monoclinic hafnium carbide Hf6C5 [C2/m] / PBE / K_0: 203 GPa
rhombohedral zirconium tin sulfide ZrSn3S8 [R-3m] / PBEsol / K_0: 39 GPa
Ga5AsSb4 [Imm2] / SevenNet-0 (machine-learned potential) / K_0: 43 GPa
monoclinic PdNiGeSi [P2_1/m] / PET-OMat-S (machine-learned potential) / K_0: 136 GPa
zinc-blende GaSb [F-43m] / PBE+D3 / K_0: 51 GPa; vs experimental value: bulk modulus = 57 GPa (zincblende)
tetragonal Mn-Co-Ni compound Mn2Co3Ni3 [P-4m2] / PET-OMat-S (machine-learned potential) / K_0: 131 GPa
rhombohedral K-Pt-Pd compound K4PtPd [R-3m] / PBEsol / K_0: 14 GPa
tetragonal strontium zirconium titanium oxide Sr2ZrTiO6 [P4/m] / rigid-ion Morse (force field) / K_0: 162 GPa
Ru [Fm-3m] / PET-OMAD-S (machine-learned potential) / K_0: 327 GPa; vs experimental value: Ru (phase not stated): bulk modulus = 314.7 GPa (single crystal, 73 K, Reuss value from single-crystal elastic constants)
zincblende BP / PET-OMAD-S (machine-learned potential) / K_0: 159 GPa; vs experimental value: bulk modulus = 170 GPa (zincblende)
hexagonal Ca3Ag3As2P [P-6] / PBEsol / K_0: 73 GPa
hexagonal yttrium scandium boride YSc3B8 [P6/mmm] / MACE-MPA-0 (machine-learned potential) / K_0: 209 GPa
orthorhombic tantalum niobium nitride TaNb7N8 [Pmm2] / SevenNet-l3i5 (machine-learned potential) / K_0: 304 GPa
Ag2PdH4 [I4/mmm] / SevenNet-0 (machine-learned potential) (remark: doubtful: it relaxed to a cell whose proportions differ from the given one's by over 8%) / K_0: 76 GPa
orthorhombic yttrium sulfide Y2S3 [Pbcn] / MACE-MPA-0 (machine-learned potential) / K_0: 71 GPa
L12 AgPt3 / EAM (force field) / K_0: 258 GPa
In3GaAs2Sb2 [P3m1] / PET-MAD-S 1.6 (machine-learned potential) / K_0: 51 GPa
monoclinic Ir3Te5Se [Cm] / PET-MAD-S 1.6 (machine-learned potential) / K_0: 89 GPa
orthorhombic Co-Al compound CoAl6 [Immm] / PET-OMat-S (machine-learned potential) / K_0: 95 GPa
tetragonal Mn-Pd-Ni compound Mn2PdNi [P4/mmm] / PBEsol / K_0: 165 GPa
rhombohedral lead cadmium selenide PbCdSe2 [R-3m] / PET-OMAD-S (machine-learned potential) / K_0: 57 GPa
tetragonal Pb2TeS [P4/mmm] / PBE / K_0: 44 GPa
monoclinic tungsten vanadium oxide W3VO8 [Cm] / PET-OMat-S (machine-learned potential) (remark: doubtful: it relaxed to a cell whose proportions differ from the given one's by over 8%) / K_0: 153 GPa
In3AlGa2Se6 [Cm] / PBE+D3(BJ) / K_0: 30 GPa